Computed values

Calculations on Bi2AgSbO6 in Pbcn with PET-MAD, harmonic, on a structure that the potential relaxed and DFT didn't yield a lowest Γ-point optical phonon frequency from a machine-learned potential (negative if imaginary) of 28 cm-1, a highest Γ-point phonon frequency without LO-TO splitting (machine-learning potential) of 709 cm-1, a phonon ω_min over cell-doubling q (ML potential, < 0 if imaginary) of 23 cm-1, a largest imaginary phonon frequency from a machine-learning potential (given as negative, 0 if none) of 0 cm-1, a maximum phonon frequency (machine-learning potential) of 715 cm-1 and an average vibrational frequency calculated with a machine-learned force field of 293 cm-1.
With r2SCAN+rVV10, we obtain for ZrZn2S4 in P-31m a formation enthalpy of -1.20 eV per atom.